AlB2-type vanadium diboride / HSE / frequency of the lowest Γ-point optical mode (negative values denote imaginary frequencies) 485.0 cm⁻¹
YPdAgGe₂ in I-4m2 / r²SCAN / frequency of the lowest Γ-point optical mode (negative values denote imaginary frequencies) 82.17 cm⁻¹
SrNi in P6₃/mmc / HSE / frequency of the lowest Γ-point optical mode (negative values denote imaginary frequencies) 35.50 cm⁻¹
V₂Pb in I4/mmm / r²SCAN / frequency of the lowest Γ-point optical mode (negative values denote imaginary frequencies) 145.9 cm⁻¹
bismuth diselenide in Ibam / LDA / frequency of the lowest Γ-point optical mode (negative values denote imaginary frequencies) -26.45 cm⁻¹
tantalum monoxide in P4/nmm, in the unit cell of VO / GGA-PBEsol / frequency of the lowest Γ-point optical mode (negative values denote imaginary frequencies) 162.6 cm⁻¹
La₄SnSe₃ in I4/mmm / MACE-MPA-0 (machine-learned potential) / frequency of the lowest Γ-point optical mode (negative values denote imaginary frequencies) 62.34 cm⁻¹
Cu₂HgSnSTe₂Se in Cm / r²SCAN / frequency of the lowest Γ-point optical mode (negative values denote imaginary frequencies) 31.14 cm⁻¹
ordered Ge₀.₅Si₃.₅C in R3m, biaxial ε_∥ = -1%, (0001) plane / GGA-PBEsol / frequency of the lowest Γ-point optical mode (negative values denote imaginary frequencies) 72.77 cm⁻¹
Sr₂Sn in Fm-3m / WC / frequency of the lowest Γ-point optical mode (negative values denote imaginary frequencies) 107.1 cm⁻¹
IrPt₂Al₂ in P-3m1 / GGA-PBEsol / frequency of the lowest Γ-point optical mode (negative values denote imaginary frequencies) 119.7 cm⁻¹
C15 TaCr₂, (111) plane strained biaxially by +2.25%, remaining dimensions unchanged / r²SCAN / frequency of the lowest Γ-point optical mode (negative values denote imaginary frequencies) 140.9 cm⁻¹
TiMo₃ in Fm-3m / rev-vdW-DF2 / frequency of the lowest Γ-point optical mode (negative values denote imaginary frequencies) 203.4 cm⁻¹
Al₆P₃As₂Sb in P-4m2 / r²SCAN / frequency of the lowest Γ-point optical mode (negative values denote imaginary frequencies) 62.92 cm⁻¹ / Tr(κ_L)/3 at 300 K 37.79 W m⁻¹ K⁻¹ / lattice contribution to the thermal conductivity normal to the c axis at 300 K 45.45 W m⁻¹ K⁻¹ / c-axis lattice thermal conductivity at 300 K 22.46 W m⁻¹ K⁻¹ / isotropic average of the lattice thermal conductivity tensor at 300 K in the absence of isotopic disorder 38.16 W m⁻¹ K⁻¹
L12 MnNi3 in Pm-3m, +1.6% biaxial strain in the (001) plane / MEAM (force field) / frequency of the lowest Γ-point optical mode (negative values denote imaginary frequencies) 196.7 cm⁻¹
orthorhombic cadmium stannate, ε_[001] = +2.25%, uniaxial / r²SCAN / frequency of the lowest Γ-point optical mode (negative values denote imaginary frequencies) 78.47 cm⁻¹ / Tr(κ_L)/3 at 300 K 6.080 W m⁻¹ K⁻¹ / isotropic average of the lattice thermal conductivity tensor at 300 K in the absence of isotopic disorder 6.136 W m⁻¹ K⁻¹
BaSr2NiO4 in C2/c, at 2.5 GPa / r²SCAN / frequency of the lowest Γ-point optical mode (negative values denote imaginary frequencies) -276.3 cm⁻¹
PbCdSn₂Te₄ in P2/m / LDA / frequency of the lowest Γ-point optical mode (negative values denote imaginary frequencies) 28.85 cm⁻¹
WMo₂ in P-1, biaxial ε_∥ = +3%, (010) plane / EAM (force field) / frequency of the lowest Γ-point optical mode (negative values denote imaginary frequencies) 110.1 cm⁻¹
Li₂H₆PtO₆ in P-3, biaxial ε_∥ = -0.75%, (0001) plane / r2SCAN+D3(BJ) / frequency of the lowest Γ-point optical mode (negative values denote imaginary frequencies) 186.1 cm⁻¹
Hg2SnGeP4 in I-4 / r²SCAN / frequency of the lowest Γ-point optical mode (negative values denote imaginary frequencies) 37.64 cm⁻¹
MgRhZn in Amm2, biaxial ε_∥ = +3%, (100) plane / r²SCAN / frequency of the lowest Γ-point optical mode (negative values denote imaginary frequencies) 87.21 cm⁻¹
Rb₂TlPO₄ in I-42m / HSEsol / frequency of the lowest Γ-point optical mode (negative values denote imaginary frequencies) -59.13 cm⁻¹
In₂Al₅As₄Bi₃ in R3m / r²SCAN / frequency of the lowest Γ-point optical mode (negative values denote imaginary frequencies) 18.22 cm⁻¹
Sc₂TiSnO₇ in Cm / MACE-MPA-0 (machine-learned potential) / frequency of the lowest Γ-point optical mode (negative values denote imaginary frequencies) 86.47 cm⁻¹
Nb₂V₂CN₃ in Pm / PET-MAD-S 1.6 (machine-learned potential) / frequency of the lowest Γ-point optical mode (negative values denote imaginary frequencies) 138.4 cm⁻¹
calcium peroxide in Cmcm / GGA-PBEsol / frequency of the lowest Γ-point optical mode (negative values denote imaginary frequencies) 27.36 cm⁻¹
IrNi₂InB in P4/mmm / HSE / frequency of the lowest Γ-point optical mode (negative values denote imaginary frequencies) 91.64 cm⁻¹
Sr₂TlTaO₆ in C2/m / GGA-PBEsol / frequency of the lowest Γ-point optical mode (negative values denote imaginary frequencies) 60.64 cm⁻¹ / mean high-frequency relative permittivity 5.227 / n_avg (long-wavelength limit, mean over directions) 2.286
zirconium diphosphide in P6/mmm / CHGNet 0.3.0 (machine-learned potential) / frequency of the lowest Γ-point optical mode (negative values denote imaginary frequencies) -213.7 cm⁻¹
YZr2N3 in I4/mmm / r²SCAN / frequency of the lowest Γ-point optical mode (negative values denote imaginary frequencies) 177.0 cm⁻¹
NbAuAg in Cmme / r²SCAN / frequency of the lowest Γ-point optical mode (negative values denote imaginary frequencies) 41.10 cm⁻¹